According to HSE06-D3(BJ)//r2SCAN+rVV10 with a ωB97M-V cluster correction, the etch step (*NH)SiF(CH3)2 + HF(g) + H2O(g) → *NH2 + H2O(g) + SiF2(CH3)2(g) (HF breaking the last Si-N back bond, with H2O as the proton's relay) on single-silanol-terminated (101) surface of α-cristobalite SiO2 with a hydroxyl density of 4.9 nm⁻² (computational cell spanning 1.63 nm² in the surface plane) (remark: r2SCAN+rVV10 missed its lab check on barriers; a higher saddle may lie on the way) has an activation energy from the adsorbed state of 0.77 eV, a transition-state energy relative to the separated reactants of -0.47 eV, a reverse activation barrier with respect to the adsorbed final state of 0.96 eV and an overall activation barrier including desorption (largest uphill energy difference from any state to a later one) of 0.95 eV.
According to rev-vdW-DF2, substitutional Zn replacing one Si atom in the outermost plane of the Si-terminated C49-TiSi2(021) surface (cell axes ordered a < c < b) (remark: this method missed its lab check on pure metals; the real surface would probably be partly covered by its own adatoms; metastable, as the impurity lies lower away from the site) has a Zn-for-Si substitution energy vs. solid zinc and silicon of 0.34 eV and a ΔE_seg (this site minus the equivalent site at 5.4 Å depth) of -0.25 eV.
According to r2SCAN+rVV10, one carbon atom on free-standing monolayer hexagonal BN with a Stone–Wales defect (the relaxed defect's two sides differ, and one is called the upper, at its deepest site) (remark: bonds of the sheet break open; new bonds form within the sheet; the atom heals the defect; a lower state that displaces an atom of the sheet isn't counted) has a guest z-position relative to the sheet's mid-plane, positive upward of 1.62 Å, a C Bader charge of -0.25 e, an on-site magnetic moment of C within the PAW radius of 0.81 Bohr magnetons, a d_min(guest C–sheet N) of 1.61 Å, a d_min(guest C–sheet B) of 1.81 Å and a maximum displacement magnitude u_max among sheet atoms of 1.05 Å.
At the optB88-vdW//rev-vdW-DF2 level, the reaction Ni(CH2CHCH2)(Cp)* → Ni(CH2CCH2)(Cp)* + H* on Ni-terminated δ-Ni2Si(100) (axes b < a < c) precovered with 22.9 Ni per nm² (1.05 nm² of surface per periodic cell) (remark: the same calculation in rev-vdW-DF2 missed its lab check on clean surfaces' barriers; an adsorbate's ring lies on the surface, and has nearly left its metal; an adsorbed state may be short-lived; the program warned about an electronic state) shows a transition-state energy relative to the adsorbed reactant of 1.11 eV.